First-principles data

Task: estimate the HSE06 (relaxed in HSE06) result for interstitial H in loosely packed, low-density amorphous InGaZnO₄ (4.75 g/cm³) (168-atom sample no. 2, Fermi level at the conduction band minimum, against ½H2) (remark: a learned potential made the glass; not checked against measurements).
Answer: minimum formation energy among the sites for charge +1 -1.01 eV and energy of formation at the most favourable site (charge -1, only the hydride included at -1) 0.26 eV